Simulation summary

At the PBEsol level, a 2-atom Nb cluster adsorbed on H-passivated Si(100)-2×1, one H bonded to every dimer atom (putative ground state, reactive adsorption included) (remark: the same calculation in r2SCAN+rVV10 missed its lab check; an atom lies within the surface; the lowest form lies wholly beneath the top layer; it reacts with the surface, and a lower structure may well be missing; the program warned about an electronic state) shows an E_bind per atom, free-atom reference (positive = stable) of 5.92 eV.